Computed values

Calculations on an O atom (bonded to 3 In and 1 Zn; 3.34 Å from the defect) at an O vacancy holding one H (charge -1; as H on metal; the missing O was bonded to 1 In, 1 Ga and 2 Zn; nearest metals Ga at 1.8 Å, Zn at 2.1 Å, In at 2.4 Å, Zn at 2.7 Å and Ga at 3.2 Å) in amorphous 3:2:1 indium-gallium-zinc oxide with r²SCAN (remark: not checked against measurements; a learned potential made the glass; it may ionize in a larger cell; metals trap two of the electrons, and in HSE06 such forms are almost never as stable as charge +1; without the cell's charged background, about 0.2 eV higher per unit of positive charge; with the core hole its sign may differ) yield an initial-state O 1s binding-energy shift (relative to its element's mean in the defect-free film) of 0.10 eV and an initial-state O 1s binding-energy shift (relative to the same atom without the defect) of 0.38 eV.

Calculations on an O atom (neighbours Ga at 1.85 Å (which has 5 O), Zn at 1.89 Å (4 O), Ga at 1.97 Å (4 O); 2.52 Å from the defect) at an O vacancy holding one H (charge +1; as H on metal; the missing O was bonded to 2 Ga and 1 Zn; nearest metals Ga at 1.6 Å, Zn at 1.9 Å, Ga at 2.1 Å, Zn at 3.4 Å and Zn at 3.7 Å) in non-crystalline Ga-Zn oxide of metal composition Ga:Zn = 2:1 with r²SCAN (remark: not checked against measurements; a learned potential made the glass; without the cell's charged background, about 0.2 eV higher per unit of positive charge; with the core hole its sign may differ) yield an initial-state O 1s binding-energy shift (relative to its element's mean in the defect-free film) of -0.71 eV and an initial-state O 1s binding-energy shift (relative to the same atom without the defect) of -0.40 eV.

Calculations on an O atom (bonded to 1 In and 2 Ga; 2.96 Å from the defect) at an O vacancy holding two H (charge +2; as one H on metal and a hydroxyl; the missing O was bonded to 1 In, 1 Ga and 1 Zn; nearest metals Ga at 2.0 Å, In at 2.2 Å, Zn at 2.2 Å, Ga at 3.2 Å and Ga at 3.8 Å) in amorphous 1:4:1 indium-gallium-zinc oxide with r²SCAN (remark: not checked against measurements; a learned potential made the glass; without the cell's charged background, about 0.2 eV higher per unit of positive charge; with the core hole its sign may differ) yield an initial-state O 1s binding-energy shift (relative to its element's mean in the defect-free film) of 0.07 eV and an initial-state O 1s binding-energy shift (relative to the same atom without the defect) of 0.24 eV.

Calculations on an O atom (bonded to 1 Ga and 2 Zn; 3.17 Å from the defect) at an O vacancy holding two H (charge 0; as two H on metals; the missing O was bonded to 1 Ga and 2 Zn; nearest metals Ga at 1.9 Å, Zn at 1.9 Å, Zn at 2.1 Å, Zn at 3.1 Å and Ga at 3.3 Å) in amorphous 1:1:2 indium-gallium-zinc oxide with r²SCAN (remark: not checked against measurements; a learned potential made the glass; with the core hole its sign may differ) yield an initial-state O 1s binding-energy shift (relative to its element's mean in the defect-free film) of -0.18 eV and an initial-state O 1s binding-energy shift (relative to the same atom without the defect) of 0.03 eV.

Calculations on an O atom (bonded to 4 In; 3.05 Å from the defect) at interstitial H (charge +1; as a hydroxyl; nearest metals In at 2.7 Å, Zn at 2.7 Å, In at 2.8 Å, In at 2.9 Å and In at 3.2 Å) in non-crystalline In-Zn oxide of metal composition In:Zn = 5:1 with r²SCAN (remark: not checked against measurements; a learned potential made the glass; includes a lasting rearrangement of the glass; without the cell's charged background, about 0.2 eV higher per unit of positive charge; with the core hole its sign may differ) yield an initial-state O 1s binding-energy shift (relative to its element's mean in the defect-free film) of -0.29 eV and an initial-state O 1s binding-energy shift (relative to the same atom without the defect) of 0.10 eV.

Calculations on an O atom (bonded to 2 In and 2 Zn; 3.73 Å from the defect) at an O vacancy (charge +2; the missing O was bonded to 2 In and 2 Zn; nearest metals In at 2.3 Å, In at 2.5 Å, Zn at 2.5 Å, Zn at 2.7 Å and Zn at 2.8 Å) in amorphous 5:1:3 indium-gallium-zinc oxide with r²SCAN (remark: not checked against measurements; a learned potential made the glass; includes a lasting rearrangement of the glass; without the cell's charged background, about 0.2 eV higher per unit of positive charge; with the core hole its sign may differ) yield an initial-state O 1s binding-energy shift (relative to its element's mean in the defect-free film) of 0.23 eV and an initial-state O 1s binding-energy shift (relative to the same atom without the defect) of 0.34 eV.

With r²SCAN, we obtain for an O atom (bonded to 3 Ga; 2.32 Å from the defect) at an O vacancy holding one H (charge -1; as H on metal; the missing O was bonded to 3 Ga; nearest metals Ga at 1.7 Å, Ga at 1.7 Å, Ga at 2.0 Å, Ga at 3.3 Å and Ga at 3.3 Å) in amorphous-phase Ga2O3 (remark: not checked against measurements; a learned potential made the glass; metals trap two of the electrons; without the cell's charged background, about 0.2 eV higher per unit of positive charge; with the core hole its sign may differ) an initial-state O 1s binding-energy shift (relative to its element's mean in the defect-free film) of -0.51 eV and an initial-state O 1s binding-energy shift (relative to the same atom without the defect) of -0.32 eV.

With r²SCAN, we obtain for an O atom (bonded to 1 Ga and 2 Zn; 3.22 Å from the defect) at an O vacancy (charge 0; the missing O was bonded to 2 Ga and 1 Zn; nearest metals Ga at 1.2 Å, Ga at 1.7 Å, Zn at 2.7 Å, Ga at 3.1 Å and Zn at 3.3 Å) in amorphous Ga-Zn oxide (Ga:Zn = 1:1) (remark: not checked against measurements; a learned potential made the glass; with the core hole its sign may differ) an initial-state O 1s binding-energy shift (relative to its element's mean in the defect-free film) of -0.37 eV and an initial-state O 1s binding-energy shift (relative to the same atom without the defect) of 0.00 eV.

With r²SCAN, we obtain for an O atom (bonded to 1 Ga and 2 Zn; to 1 Ga and 3 Zn without the defect; 3.93 Å from the defect) at an O vacancy with one H 2.3 Å away (charge -1; as H on metal; the missing O was bonded to 1 Ga and 3 Zn; the metals nearest to the vacant site are Ga at 1.5 Å, Zn at 1.7 Å, Zn at 1.7 Å, Zn at 2.6 Å and In at 3.4 Å) in amorphous 1:3:6 indium-gallium-zinc oxide (remark: not checked against measurements; a learned potential made the glass; metals trap two of the electrons, and in HSE06 such forms are almost never as stable as charge +1; without the cell's charged background, about 0.2 eV higher per unit of positive charge; with the core hole its sign may differ) an initial-state O 1s binding-energy shift (relative to its element's mean in the defect-free film) of 0.17 eV and an initial-state O 1s binding-energy shift (relative to the same atom without the defect) of -0.29 eV.

Calculations on an O atom (bonded to 2 In and 2 Ga; to 2 In and 1 Ga without the defect; 3.62 Å from the defect) at interstitial H (charge +1; as a hydroxyl; nearest metals Ga at 2.4 Å, In at 2.6 Å, Ga at 2.9 Å, In at 2.9 Å and In at 3.1 Å) in non-crystalline In-Ga oxide of metal composition In:Ga = 2:1 with r²SCAN (remark: not checked against measurements; a learned potential made the glass; without the cell's charged background, about 0.2 eV higher per unit of positive charge; with the core hole its sign may differ) yield an initial-state O 1s binding-energy shift (relative to its element's mean in the defect-free film) of -0.09 eV and an initial-state O 1s binding-energy shift (relative to the same atom without the defect) of 0.18 eV.

With r²SCAN, we obtain for an O atom (bonded to 1 In and 3 Zn; 3.55 Å from the defect) at two interstitial H from a split H2 (charge 0; as one H on metal and a hydroxyl; the metals nearest to either H are Zn at 1.6 Å, In at 2.7 Å, In at 2.8 Å, Zn at 2.8 Å and In at 3.1 Å) in amorphous In-Ga-Zn oxide (In:Ga:Zn = 2:1:2) (remark: not checked against measurements; a learned potential made the glass; with the core hole its sign may differ) an initial-state O 1s binding-energy shift (relative to its element's mean in the defect-free film) of -0.08 eV and an initial-state O 1s binding-energy shift (relative to the same atom without the defect) of 0.07 eV.

With r²SCAN, we obtain for an O atom (bonded to 2 Ga; to 2 Ga and 1 Zn without the defect; 1.47 Å from the defect) at interstitial H (charge +1; as a hydroxyl; nearest metals Ga at 2.3 Å, Zn at 2.3 Å, Ga at 2.7 Å, Ga at 3.0 Å and Ga at 3.6 Å) in non-crystalline Ga-Zn oxide of metal composition Ga:Zn = 5:1 (remark: not checked against measurements; a learned potential made the glass; without the cell's charged background, about 0.2 eV higher per unit of positive charge; with the core hole its sign may differ) an initial-state O 1s binding-energy shift (relative to its element's mean in the defect-free film) of -0.41 eV and an initial-state O 1s binding-energy shift (relative to the same atom without the defect) of -0.51 eV.